- CaScSe2 (space group R-3m): PET-MAD-S 1.6 (machine-learned potential) heat of formation -2.01 eV/atom
- MgZnAgF5 (space group Cmc21): HSE06 heat of formation -2.57 eV/atom
- RuIr2Co (space group I4/mmm): HSE06 (remark: doubtful: it includes the strain energy of another functional's geometry) heat of formation 0.02 eV/atom
- Hf4Ni7PdSn4 (space group P-43m): BEEF-vdW heat of formation -0.50 eV/atom
- Y4RhAl (space group F-43m): PET-OMAD-S (machine-learned potential) heat of formation -0.51 eV/atom
- Cs3CrF6 (space group Fm-3m): HSE06 heat of formation -3.00 eV/atom
- CsTiTeSe (space group Cc): r2SCAN+rVV10 heat of formation -1.28 eV/atom
- Cs2Ca2H2ClF3 (space group Fmmm): PET-MAD-S 1.6 (machine-learned potential) heat of formation -2.46 eV/atom
- Co2Ti3Ge4 (space group C2/m): HSE06 (remark: doubtful: it includes the strain energy of another functional's geometry) heat of formation -0.35 eV/atom
- La5CoAu2 (space group Pbam): HSE06 (remark: doubtful: it includes the strain energy of another functional's geometry) heat of formation -0.41 eV/atom
- Cu2HfS2Se (space group C2/m): HSE06 heat of formation -1.00 eV/atom
- ordered HfAs0.5P0.5 (space group R3m): r2SCAN+SOC (remark: doubtful: it includes the strain energy of another functional's geometry) heat of formation -1.30 eV/atom
- RuSn2 (space group I4/mcm): r²SCAN heat of formation -0.09 eV/atom
- Ni3AuInBi (space group P3m1): HSE06 (remark: doubtful: it includes the strain energy of another functional's geometry) heat of formation -0.02 eV/atom
- NiPdZn10 (space group Imm2): LDA (remark: doubtful: it includes the strain energy of another functional's geometry) heat of formation -0.18 eV/atom
- NiCoRuSi2 (space group Pmma): PBEsol heat of formation -0.48 eV/atom
- Ni3CuSn3 (space group Cm): LDA (remark: doubtful: it includes the strain energy of another functional's geometry) heat of formation -0.14 eV/atom
- Na4UO5 (space group I4/m): r2SCAN+rVV10 heat of formation -2.55 eV/atom [expt.: formation enthalpy = -2456.6 kJ/mol (298.15 K, weighted average, selected value, solution calorimetry)]
- Ba2LuScAu2Te6 (space group C2/m): SevenNet-l3i5 (machine-learned potential) heat of formation -1.17 eV/atom
- Pb3CdSSe3 (space group Imm2): HSE06 (remark: doubtful: it includes the strain energy of another functional's geometry) heat of formation -0.55 eV/atom
- Pb8Se5STe2 (space group F222): HSE06 heat of formation -0.55 eV/atom
- Ba3SnO (space group Imma): SOGGA (remark: doubtful: it includes the strain energy of another functional's geometry) heat of formation -1.49 eV/atom
- TaNbI6Br2 (space group C2): rVV10 heat of formation -0.93 eV/atom
- ZrNbN (space group P4/nmm): SevenNet-0 (machine-learned potential) heat of formation -1.08 eV/atom